Simulation summary

PET-OMat-S (machine-learned potential) gives CdHg3S3Te (R3m, rhombohedral) (remark: without LO-TO splitting) a highest optical phonon frequency at Γ of 240 1/cm.
PBEsol predicts that Ge2Sc2Te7 (C2/m, monoclinic) has a mean atomic volume of 33.2 Å³ per atom.